Q: What does GGA-PBEsol give for the (11-20) surface of BaLa2Co (space group R-3m) (4.0 Å film)?
A: The calculated bandgap is 0.0 eV.

Q: What does HSE give for the (001) surface of AlSiP3 (space group Pnma) (12.1 Å film)?
A: The calculated bandgap is 1.1 eV.

Q: What does GGA-PBEsol give for the (110) facet of Cs2TlMnCl6 (space group Fm-3m) (7.5 Å thick layer)?
A: The ionisation energy is 5.4 eV.

Q: What does LDA give for the (11-20) facet of InAl2PSb2 (space group P3m1) (6.4 Å thick layer)?
A: The conduction band minimum below the vacuum level is 5.0 eV.

Q: What does GGA-PBEsol give for a neutral gold vacancy (VAu) (14-fold site) in SrAu10Zn2 (space group P-1) (periodic cell with 26 atoms)?
A: The mean density of states in a window of roughly ±0.4 eV centred on E_F is 0.288 states/eV per atom.

Task: estimate the r²SCAN result for Co6LiZnGa4 (space group I4/mmm).
Answer: K_0 174 GPa

Q: What does r2SCAN+D3(BJ) give for a neutral molybdenum vacancy (VMo) (site 1 of 3) in Mo3Re2S10 (space group Cm) (periodic cell with 30 atoms) (remark: doubtful: the average over energy may be far from the value at the Fermi level itself, and can even change the other way)?
A: The mean density of states in a window of roughly ±0.4 eV centred on E_F is 0.253 states/eV per atom.

Task: estimate the HSE result for Ti4MoC4N (space group R-3m).
Answer: mean density of states in a window of roughly ±0.4 eV centred on E_F 0.259 states/eV per atom

Task: estimate the r²SCAN result for the (10-10) facet of La2Rh3Zn (space group P6_3/mmc) (9.6 Å thick layer).
Answer: work function φ 2.8 eV

Q: What does HSE give for the (10-11) facet of SrMg2P2O8 (space group P-3) (7.8 Å thick layer)?
A: The surface energy γ is 0.5 J m⁻².

Task: estimate the SevenNet-0 (machine-learned potential) result for a neutral nickel vacancy (VNi) (next to 8 Ni and 4 Sb) in Ni6InSb (space group P4/mmm) (32-atom host supercell, chemical potentials taken from the elemental phases).
Answer: E_f 0.4 eV

Q: What does MVS give for Ir substituting for Si in tetragonal SiS2 (space group I-42d) (1 in 8)?
A: The total magnetization of the cell is 1 μ_B and the maximum local spin moment is 0.609 μ_B.

Task: estimate the r²SCAN result for Ta substituting for Sc (site 2 of 2) in Sc3ZrPd12 (space group P4/mmm) (1 in 6).
Answer: mean density of states in a window of roughly ±0.4 eV centred on E_F 0.349 states/eV per atom

Task: estimate the r2SCAN+rVV10 result for the (10-10) facet of ScZr2Zn6 (space group P6/mmm) (12.8 Å thick layer).
Answer: work function φ 4.5 eV

Q: What does SCAN give for an ultrathin sheet of InGeTe3 (space group R-3) (2-layer-thick film)?
A: The ionisation energy is 5.4 eV.

Task: estimate the r²SCAN result for Ti2Fe3Sb2 (space group R3m).
Answer: cell parameter a 4.189 Å, c 20.37 Å, crystal density 8.156 g/cm3, mean NN distance 2.537 Å and minimum nearest-neighbour distance 2.511 Å

Q: What does r²SCAN give for W6Si3C2N (space group P2)?
A: The mean density of states in a window of roughly ±0.4 eV centred on E_F is 0.442 states/eV per atom, the polycrystalline shear modulus in the Voigt-Reuss-Hill approximation is 102.2 GPa, the E_Hill is 271.6 GPa, the energy of mixing ΔE_mix (reference states: W2SiN and W2SiC, both in space group Pmm2) is -11.92 meV per atom, the Poisson's ratio (Hill) is 0.330 and the longitudinal sound speed in the polycrystalline material is 5.551 km/s.

Task: estimate the M08-SO result for MgPbSSe (space group P-6m2).
Answer: calculated widest gap in the density of states around E_F 2.952 eV and calculated HOMO-LUMO gap 2.952 eV

Q: What does r²SCAN give for chlorine at the oxygen position (ClO) in Zr5Pb3O (space group P6_3/mcm) (1 out of 4)?
A: The energy of substitution is 2.8 eV.

Task: estimate the r²SCAN result for a neutral yttrium vacancy (VY) (site 1 of 2) in CaY2HfAs4 (space group P2/m) (periodic cell with 32 atoms).
Answer: average outward breathing displacement of the defect's nearest neighbours 0.073 Å and maximum host-atom displacement Δr_max 0.106 Å

Q: What does MEAM (force field) give for the (100) facet of Fe2Pt3 (space group Fdd2) (9.2 Å thick layer)?
A: The surface energy γ is 2.2 J m⁻².

Task: estimate the r2SCAN+rVV10 result for a neutral tungsten vacancy (VW) (next to 6 Se) in TaWSSe3 (space group P3m1) (periodic cell with 36 atoms).
Answer: average outward breathing displacement of the defect's nearest neighbours 0.031 Å and maximum host-atom displacement Δr_max 0.060 Å

Task: estimate the HSE result for the (101) facet of Ta4CoAl (space group P4/mcc) (7.8 Å thick layer).
Answer: calculated bandgap 0.0 eV

Task: estimate the GGA-PBEsol result for the (110) facet of HfAu2Zn (space group Fm-3m) (4.6 Å thick layer).
Answer: surface energy γ 1.3 J m⁻²